First-principles data

Within vdW-DF-cx, Sr3CaIrO6 [R-3c] is found to have a largest spin moment on one atom of 0.556 μB.

A Hf atom occupying a Ca lattice site (HfCa) (site 1 of 3) in Ca6OSi2 [P2_1/c, No. 14] (1 in 24) was studied in HSE, where its substitution energy equals 1.8 eV.